| Crystal | Case | Functional | Remark | NQCC C_Q for Ga-71 [MHz] | Asymmetry parameter of the nuclear quadrupole interaction |
|---|---|---|---|---|---|
| amorphous InGaZnO4 | Ga atom (bonded to 5 O; to 6 O without the defect; 2.36 Å from the defect) at an O vacancy (charge 0; the missing O was bonded to 2 In and 2 Ga; nearest metals In at 1.6 Å, Ga at 2.0 Å, Ga at 2.4 Å, In at 2.6 Å and Zn at 2.9 Å) | r2SCAN meta-GGA | such values missed their lab check; a learned potential made the glass | 14.1 | 0.62 |